[HSE06 hybrid DFT] CaMg2CrSe4 in Fmmm (remark: not the ground state): ΔHf = -1.41 eV atom⁻¹
[rev-vdW-DF2] Zn2SnC2 in Imm2: ΔHf = 0.87 eV atom⁻¹
[r2SCAN meta-GGA] Ni2PdPt2Mn3 in Pmmm (remark: doubtful: it includes the strain energy of another functional's geometry): ΔHf = -0.42 eV atom⁻¹
[rev-vdW-DF2] ReTiTe4 in P-3m1: ΔHf = -0.21 eV atom⁻¹
[SevenNet-0 (machine-learned potential)] IrCs2Cl2Br4 in I4/mmm: ΔHf = -1.23 eV atom⁻¹
[r2SCAN meta-GGA] Ba2UCuS6 in Fm-3m: ΔHf = -1.58 eV atom⁻¹
[r2SCAN meta-GGA] Al3Co2Ni in I4/mmm: ΔHf = -0.59 eV atom⁻¹
[MACE-MPA-0+D3(BJ) (machine-learned potential)] LiH3NCl in P2_1: ΔHf = -1.03 eV atom⁻¹; vs measured: LiH3NCl (phase not stated): formation enthalpy -121.1 kcal/mol, or -0.8752 eV/atom (single crystal)
[DFT (PBEsol)] InGa3AsBi3 in Amm2: ΔHf = 0.00 eV atom⁻¹
[WC] Ga2In4P5As in P3m1 (remark: doubtful: it includes the strain energy of another functional's geometry): ΔHf = -0.23 eV atom⁻¹
[r2SCAN meta-GGA] Al4RuCo3 in Im-3m: ΔHf = -0.63 eV atom⁻¹
[r2SCAN-L] SnHfS2Se2 in Cm (remark: doubtful: it includes the strain energy of another functional's geometry): ΔHf = -0.99 eV atom⁻¹
[optB88-vdW] AuAsTe in C2/c (remark: doubtful: it includes the strain energy of another functional's geometry): ΔHf = -0.03 eV atom⁻¹
[r2SCAN meta-GGA] Pt4Mg3Al in I4/mmm: ΔHf = -0.98 eV atom⁻¹
[MACE-MPA-0 (machine-learned potential)] Li3AsS3Te in R3m: ΔHf = -0.72 eV atom⁻¹
[RPA@r2SCAN] AlNiPdHf in P-3m1: ΔHf = -0.70 eV atom⁻¹
[PET-OMat-S (machine-learned potential)] MoNb2Si2 in P4/mbm: ΔHf = -0.55 eV atom⁻¹
[WC] SnNa2I4 in Cmmm: ΔHf = -1.24 eV atom⁻¹
[PET-MAD-S 1.6 (machine-learned potential)] Ag2Se3 in R-3m (remark: doubtful: it includes the strain energy of another functional's geometry): ΔHf = 0.07 eV atom⁻¹
[r2SCAN meta-GGA] ordered GaP0.375Sb0.625 in P3m1: ΔHf = -0.25 eV atom⁻¹
[rSCAN] BaCsTeF in P4/nmm (remark: doubtful: it includes the strain energy of another functional's geometry): ΔHf = -2.32 eV atom⁻¹
[DFT (PBEsol)] KCsSb3 in Fmmm: ΔHf = -0.32 eV atom⁻¹
[DFT-LDA] LaScO3 in P3m1: ΔHf = -3.68 eV atom⁻¹
[WC] Ta4BaC6 in P4/mmm: ΔHf = 0.48 eV atom⁻¹
[HSE06 hybrid DFT] Mg2CaGe2 in I4/mmm (remark: doubtful: it includes the strain energy of another functional's geometry): ΔHf = -0.43 eV atom⁻¹
[SCAN+rVV10] Ni2PtPdGe2 in P4mm (remark: doubtful: it includes the strain energy of another functional's geometry): ΔHf = -0.50 eV atom⁻¹
[rMS-RPBEl] SrMg2Au2In2 in R-3m: ΔHf = -0.47 eV atom⁻¹
[RPA@r2SCAN] AgScSe2 in P3m1: ΔHf = -1.23 eV atom⁻¹
[RPA@r2SCAN] ZrLaN2 in P4/mmm: ΔHf = -1.31 eV atom⁻¹
[r2SCAN meta-GGA] Al2Cr3ZrC2 in P3m1: ΔHf = -0.16 eV atom⁻¹
[PBEsol+D3(BJ)] PbHgBeSe4 in I-4: ΔHf = -0.24 eV atom⁻¹
[SOGGA] W3TaS4Te4 in Pm (remark: doubtful: it includes the strain energy of another functional's geometry): ΔHf = -0.52 eV atom⁻¹